Computed values

## PtNi3Si4 [Pm], -1.5% biaxial strain in the (001) plane
DFT (LDA) results
density of states within about 0.2 eV of the Fermi level: 0.289 states/eV per atom

## Ni3Au3Sn2 [Pm], +0.5% biaxial strain in the (001) plane
DFT (PBEsol) results
remark: doubtful: the average over energy may be far from the value at the Fermi level itself, and can even change the other way
density of states within about 0.2 eV of the Fermi level: 0.516 states/eV per atom

## NbW2Mo [Pm]
DFT (PBE) results
density of states within about 0.2 eV of the Fermi level: 0.428 states/eV per atom
mean Fermi velocity: 7.421 10⁵ m/s

## cubic SrVO3 [Pm-3m], -0.5% biaxial strain in the (110) plane
DFT (LDA) results
density of states within about 0.2 eV of the Fermi level: 0.333 states/eV per atom

## Ta2Nb2AsP3 [C2]
LAK results
remark: doubtful
density of states within about 0.2 eV of the Fermi level: 0.087 states/eV per atom

## PbMn2GeO6 [P4mm]
DFT (PBE) results
remark: doubtful
density of states within about 0.2 eV of the Fermi level: 0.107 states/eV per atom
spin polarisation near the Fermi level: 93.24 %

## YbSi [Cmcm], +2% biaxial strain in the (100) plane
DFT (PBEsol) results
density of states within about 0.2 eV of the Fermi level: 1.942 states/eV per atom

## RuCuAl4 [P4/mmm]
DFT (PBEsol) results
density of states within about 0.2 eV of the Fermi level: 0.345 states/eV per atom

## AuLi [Pm-3m], on the lattice of PdLi
optB86b-vdW results
density of states within about 0.2 eV of the Fermi level: 0.265 states/eV per atom

## MoSbF [P-6m2]
DFT (r2SCAN) results
density of states within about 0.2 eV of the Fermi level: 0.775 states/eV per atom
spin polarisation near the Fermi level: 54.97 %
largest spin moment on one atom: 1.778 μB

## AuHgH3 [Pm-3m]
DFT (PBE) results
density of states within about 0.2 eV of the Fermi level: 0.402 states/eV per atom

## Hf2RhGa [Pmmm], on the lattice of Ti2RhGa
DFT (PBE) results
density of states within about 0.2 eV of the Fermi level: 0.690 states/eV per atom
mean Fermi velocity: 4.420 10⁵ m/s

## LaPd2Ge2 [I4/mmm]
DFT (r2SCAN) results
density of states within about 0.2 eV of the Fermi level: 0.506 states/eV per atom

## RuCu2Al6 [I4/mmm], at 3 GPa
DFT (r2SCAN) results
density of states within about 0.2 eV of the Fermi level: 0.401 states/eV per atom

## TiMoSe4 [P-6m2]
DFT (PBE) results
density of states within about 0.2 eV of the Fermi level: 0.219 states/eV per atom

## ThPt2Si2 [I4/mmm], -1.2% biaxial strain in the (100) plane
DFT (PBEsol) results
density of states within about 0.2 eV of the Fermi level: 0.480 states/eV per atom
energy relative to the unstrained cell: 4.854 meV/atom
mean in-plane stress, positive in tension: -3.785 GPa

## Ru2RhNiAl4 [R-3m]
PW91 results
density of states within about 0.2 eV of the Fermi level: 0.195 states/eV per atom

## MoAg [Cmmm], +1.2% biaxial strain in the (010) plane
DFT (PBE) results
density of states within about 0.2 eV of the Fermi level: 0.683 states/eV per atom
mean Fermi velocity: 5.593 10⁵ m/s

## fluorite-type ScH2, +1% biaxial strain in the (001) plane
DFT (LDA) results
density of states within about 0.2 eV of the Fermi level: 0.250 states/eV per atom
mean Fermi velocity: 5.365 10⁵ m/s

## HfTa [P-3m1]
rSCAN results
density of states within about 0.2 eV of the Fermi level: 1.389 states/eV per atom
mean Fermi velocity: 3.171 10⁵ m/s

## Hf2CrN3 [P-3m1], +4.5% biaxial strain in the (0001) plane, other dimensions held
PBE+rVV10L results
density of states within about 0.2 eV of the Fermi level: 0.417 states/eV per atom
spin polarisation near the Fermi level: -0.60 %
largest spin moment on one atom: 1.950 μB
energy relative to the unstrained cell: 78.02 meV/atom
mean in-plane stress, positive in tension: 23.83 GPa

## MgO2 [P4_2/mnm]
DFT (PBE) results
density of states within about 0.2 eV of the Fermi level: 1.641 states/eV per atom
energy relative to the R-3m structure: 790.0 meV/atom

## GaBi [P6_3/mmc]
DFT (PBEsol) results
density of states within about 0.2 eV of the Fermi level: 0.557 states/eV per atom

## NiAuSn8 [C222], +2% biaxial strain in the (001) plane
DFT (r2SCAN) results
density of states within about 0.2 eV of the Fermi level: 0.418 states/eV per atom
mean in-plane stress, positive in tension: 2.071 GPa

## Ru3Ni [Immm], at 4.5 GPa
TPSS results
density of states within about 0.2 eV of the Fermi level: 1.070 states/eV per atom
mean Fermi velocity: 3.572 10⁵ m/s

## MgAgCu [Imma], -2% uniaxial strain along [010]
PW91 results
density of states within about 0.2 eV of the Fermi level: 0.387 states/eV per atom

## In2AlP2As [P-3m1]
PW91 results
density of states within about 0.2 eV of the Fermi level: 0.423 states/eV per atom

## AuLi3 [Fm-3m]
DFT (r2SCAN) results
density of states within about 0.2 eV of the Fermi level: 0.298 states/eV per atom
mean Fermi velocity: 7.833 10⁵ m/s

## Zn3P2 [Pn-3m]
r2SCAN+D3(BJ) results
density of states within about 0.2 eV of the Fermi level: 0.084 states/eV per atom

## Ti2CSi [Pmmn]
DFT (PBE) results
density of states within about 0.2 eV of the Fermi level: 0.391 states/eV per atom

## MoSiC2 [P3m1], +3% biaxial strain in the (10-10) plane
r2SCAN+SOC results
remark: doubtful: the average over energy may be far from the value at the Fermi level itself, and can even change the other way
density of states within about 0.2 eV of the Fermi level: 0.288 states/eV per atom

## MoO2Se [P4/mmm]
SCAN results
density of states within about 0.2 eV of the Fermi level: 0.153 states/eV per atom
mean Fermi velocity: 4.786 10⁵ m/s